Simulation summary

SG4 predicts that tetragonal WTi (P4/nmm) has an electronic density of states near the Fermi level (within about 0.2 eV) of 1.450 states/eV per atom and a mean Fermi velocity ⟨vF⟩ of 3.256 10⁵ m/s.
PBEsol gives monoclinic Al4GaInPd4 (C2/m) (under an applied pressure of 3 GPa) an electronic density of states near the Fermi level (within about 0.2 eV) of 0.252 states/eV per atom.
HSE06 predicts that rhombohedral ordered InAs0.4Sb0.6 (R3m) has an electronic density of states near the Fermi level (within about 0.2 eV) of 0.027 states/eV per atom.
r2SCAN gives cubic CrMoW2 (Fm-3m) (at the lattice parameters of V2MoCr) an electronic density of states near the Fermi level (within about 0.2 eV) of 0.408 states/eV per atom, a mean Fermi velocity ⟨vF⟩ of 4.308 10⁵ m/s, a spin polarization P close to the Fermi level of -5.53 % and a max. atomic spin moment ms of 0.197 μ_B.
LDA predicts that orthorhombic SnPdSb2 (Cmmm) has an electronic density of states near the Fermi level (within about 0.2 eV) of 0.538 states/eV per atom and a mean Fermi velocity ⟨vF⟩ of 8.011 10⁵ m/s.
HSE06 predicts that trigonal SnInAuCu3 (P3m1) has an electronic density of states near the Fermi level (within about 0.2 eV) of 0.265 states/eV per atom.
PBEsol predicts that hexagonal RuNbSi (P-6m2) has an electronic density of states near the Fermi level (within about 0.2 eV) of 0.519 states/eV per atom, a mean Fermi velocity ⟨vF⟩ of 5.425 10⁵ m/s, a G_Hill of 94.50 GPa, a polycrystalline Young's modulus (Hill) of 250.6 GPa, a C11 of 417.9 GPa and a C12 of 247.0 GPa.
r2SCAN+SOC predicts that trigonal MoHfTa2P4 (P3m1) has an electronic density of states near the Fermi level (within about 0.2 eV) of 0.259 states/eV per atom.
TM gives cubic GaRu2Nb (Fm-3m) (at the lattice parameters of VRu2Ga) an electronic density of states near the Fermi level (within about 0.2 eV) of 0.068 states/eV per atom.
optB86b-vdW predicts that Sr5Mg (P-6m2) has an electronic density of states near the Fermi level (within about 0.2 eV) of 1.351 states/eV per atom.
optB88-vdW predicts that hexagonal Ti4C2PS (P-6m2) has an electronic density of states near the Fermi level (within about 0.2 eV) of 0.455 states/eV per atom.
OFR2 predicts that Sr2NbO4 (I4/mmm) (-1% uniaxial strain along [110]) has an electronic density of states near the Fermi level (within about 0.2 eV) of 0.410 states/eV per atom, an energy difference ΔE with respect to the unstrained lattice of 0.624 meV/atom and an axial stress under uniaxial loading (tensile positive) of -1.372 GPa.
PBEsol predicts that hcp elemental silver (P63/mmc) (+1% isotropic strain within the (11-20) plane) has an electronic density of states near the Fermi level (within about 0.2 eV) of 0.282 states/eV per atom, a mean Fermi velocity ⟨vF⟩ of 13.38 10⁵ m/s, an energy difference ΔE with respect to the unstrained lattice of 1.868 meV/atom and a mean in-plane stress (negative in compression) of 1.921 GPa.
PBEsol gives orthorhombic WTa3 (Immm) an electronic density of states near the Fermi level (within about 0.2 eV) of 0.935 states/eV per atom, a mean Fermi velocity ⟨vF⟩ of 5.117 10⁵ m/s, a Drude ħω_p (rms average over x, y and z) of 7.152 eV and an orientationally averaged ρλ figure of merit of 6.169 10⁻¹⁶ Ω m².
HSE06 gives VCu3 (Pm-3m) an electronic density of states near the Fermi level (within about 0.2 eV) of 0.266 states/eV per atom, a spin polarization P close to the Fermi level of -24.37 % and a max. atomic spin moment ms of 2.766 μ_B.
vdW-DF gives V2CrFe (Fm-3m) an electronic density of states near the Fermi level (within about 0.2 eV) of 0.543 states/eV per atom and a mean Fermi velocity ⟨vF⟩ of 2.628 10⁵ m/s.
sX-LDA predicts that hexagonal Zr2Hf3Sc (P-62m) has an electronic density of states near the Fermi level (within about 0.2 eV) of 0.576 states/eV per atom.
TM gives cubic ZnPtHfMg (F-43m) an electronic density of states near the Fermi level (within about 0.2 eV) of 0.441 states/eV per atom and a mean Fermi velocity ⟨vF⟩ of 4.250 10⁵ m/s.
r2SCAN predicts that LaYSb2B2N2 (P4mm) has an electronic density of states near the Fermi level (within about 0.2 eV) of 0.251 states/eV per atom.
r2SCAN predicts that rhombohedral CuPt3Y2 (R-3m) (at the lattice parameters of Y2Ru3Cu) has an electronic density of states near the Fermi level (within about 0.2 eV) of 0.551 states/eV per atom, a Drude ħω_p (rms average over x, y and z) of 4.078 eV, an unscreened plasma energy in the basal plane of 3.542 eV, an intraband plasma energy for polarisation parallel to the c axis of 4.981 eV, an orientationally averaged ρλ figure of merit of 13.15 10⁻¹⁶ Ω m² and a ρλ perpendicular to the c-axis of 17.14 10⁻¹⁶ Ω m².
r2SCAN+D4 predicts that rhombohedral bismuth (-1.6% isotropic strain within the (11-20) plane) has an electronic density of states near the Fermi level (within about 0.2 eV) of 0.077 states/eV per atom.
LDA predicts that LaAu2Sn2 (P21/m) (remark: doubtful) has an electronic density of states near the Fermi level (within about 0.2 eV) of 0.379 states/eV per atom.
PBEsol predicts that orthorhombic ZnRhMg (Amm2) (+3% biaxial strain in (100), no Poisson relaxation) has an electronic density of states near the Fermi level (within about 0.2 eV) of 0.266 states/eV per atom, an energy difference ΔE with respect to the unstrained lattice of 21.64 meV/atom and a mean in-plane stress (negative in compression) of 7.391 GPa.
TM gives monoclinic Ga2PtRh3 (P2/m) (+3% isotropic strain within the (001) plane) an electronic density of states near the Fermi level (within about 0.2 eV) of 0.735 states/eV per atom.